A Ga atom (bonded to 5 O at 1.84 to 2.06 Å) in a-In-Ga-O (cation ratio In:Ga = 1:1) (defect-free quenched configuration #2) was studied in r2SCAN (remark: such values missed their lab check; a learned potential made the glass), where its C_Q (e²qQ/h) of ⁷¹Ga equals 24.3 MHz and its asymmetry parameter η of the electric field gradient tensor equals 0.08.
A Ga atom (with a share of the trapped electrons; neighbours O at 1.84, 1.85 and 1.87 Å; nearest metal In at 2.70 Å; 1.59 Å from the defect) at an O vacancy (charge 0; the missing O was bonded to 2 In and 1 Ga; nearest metals Ga at 1.6 Å, In at 1.7 Å, In at 2.2 Å, Zn at 2.7 Å and Ga at 2.7 Å) in a-InGaZnO (In:Ga:Zn = 1:3:2) was studied in r2SCAN (remark: such values missed their lab check; a learned potential made the glass), where its C_Q (e²qQ/h) of ⁷¹Ga equals -7.8 MHz and its asymmetry parameter η of the electric field gradient tensor equals 0.80.
Within r2SCAN, a Ga atom (bonded to 3 O and 1 H; to 4 O without the defect; 1.76 Å from the defect) at an O vacancy holding one H (charge +1; as H on metal; the missing O was bonded to 2 Ga and 1 Zn; nearest metals Ga at 1.8 Å, Ga at 2.1 Å, Ga at 3.2 Å, Zn at 3.4 Å and Zn at 3.4 Å) in a-InGaZnO (In:Ga:Zn = 1:1:2) (remark: such values missed their lab check; a learned potential made the glass; includes a lasting rearrangement of the glass) is found to have a C_Q (e²qQ/h) of ⁷¹Ga of 24.7 MHz and an asymmetry parameter η of the electric field gradient tensor of 0.84.
Within HSE06 on r²SCAN geometries, a Ga atom (bonded to 4 O; 2.55 Å from the defect) (the lower in coupling of 2 such) at interstitial H (charge +1; as a hydroxyl; nearest metals Ga at 2.5 Å, Ga at 2.5 Å, In at 2.6 Å, Ga at 2.9 Å and Ga at 3.3 Å) in amorphous In-Ga-Zn oxide (In:Ga:Zn = 1:2:1) (remark: such values missed their lab check; a learned potential made the glass) is found to have a C_Q (e²qQ/h) of ⁷¹Ga of -17.7 MHz.
Within r²SCAN with semicore states, a Ga atom (bonded to 5 O at 1.86 to 2.14 Å) in InGaZnO4 (amorphous) (defect-free quenched configuration #7) (remark: such values missed their lab check; a learned potential made the glass) is found to have a C_Q (e²qQ/h) of ⁷¹Ga of 21.0 MHz.
Within HSE06 on r²SCAN geometries, a Ga atom (bonded to 4 O at 1.80 to 1.92 Å) in a-InGaZnO (In:Ga:Zn = 5:1:6) (defect-free quenched configuration #4) (remark: such values missed their lab check; a learned potential made the glass) is found to have a C_Q (e²qQ/h) of ⁷¹Ga of 23.2 MHz.
Within r2SCAN, a Ga atom (bonded to 4 O; 2.99 Å from the defect) at an O vacancy holding two H (charge 0; as two H on metals; the missing O was bonded to 3 Ga; nearest metals Ga at 1.6 Å, Ga at 2.2 Å, Ga at 3.1 Å, Zn at 3.2 Å and Ga at 3.3 Å) in amorphous Ga-Zn oxide (Ga:Zn = 2:1) (remark: such values missed their lab check; a learned potential made the glass) is found to have a C_Q (e²qQ/h) of ⁷¹Ga of 21.9 MHz and an asymmetry parameter η of the electric field gradient tensor of 0.53.
A Ga atom (bonded to 4 O; 3.26 Å from the defect) at an O vacancy (charge +2; the missing O was bonded to 1 Ga and 2 Zn; nearest metals Ga at 2.3 Å, Zn at 2.9 Å, Ga at 2.9 Å, Zn at 2.9 Å and Ga at 3.3 Å) in a-Ga-Zn-O (cation ratio Ga:Zn = 5:1) was studied in LAK on r²SCAN geometries (remark: such values missed their lab check; a learned potential made the glass; the sign means little, as η is near 1), where its C_Q (e²qQ/h) of ⁷¹Ga equals -15.6 MHz.